Simulation summary

According to r2SCAN, tetragonal Fe-Pt-Ag compound FePt$_6$Ag in P4/mmm has a magnetisation of 0.47 T and a spin polarisation at Fermi level of 3 %.